Simulation summary

hybrid DFT (HSE06) gives HfVRhAl in F-43m a calculated direct band gap of 1.38 eV and a calculated SOC-corrected band gap of 1.19 eV.
hybrid DFT (HSE06) predicts that Sr4N2BrCl in R-3m has a calculated direct band gap of 2.93 eV and a calculated SOC-corrected band gap of 2.91 eV.
hybrid DFT (HSE06) gives Ga2GeTe4 in I-42m a calculated direct band gap of 1.22 eV, a calculated SOC-corrected band gap of 0.20 eV and a calculated minimum direct band gap with spin-orbit coupling of 1.05 eV.
hybrid DFT (HSE06) gives GaMo4S8 in F-43m a calculated direct band gap of 1.10 eV.